First-principles data

Crystal; Symmetry; Case; Theory; Result
rhombohedral FeCdC2O6; R-3; -; BEEF-vdW; net spin moment 0.4 μB per atom
tetragonal tungsten bronze Nb5LaK2O15; P4/mbm; (001) in-plane biaxial strain of -3.6%, no out-of-plane cell relaxation; PBEsol; calculated lowest direct bandgap 2.225 eV